| Compound | Space group | Case | Functional | Result |
|---|---|---|---|---|
| diamond cubic Si | - | Fe interstitial defect | DD-RSH-CAM | d_NN(Fe–Si) at q = +2 2.46 Å; d_NN(Fe–Si) at q = +1 2.42 Å; d_NN(Fe–Si) at q = 0 2.41 Å |
| tetragonal ordered Ge0.25Si0.75 | P-4m2 | Fe interstitial defect, an ordered alloy | DD-RSH-CAM | d_NN(Fe–Si) at q = +2 2.50 Å; d_NN(Fe–Si) at q = +1 2.46 Å |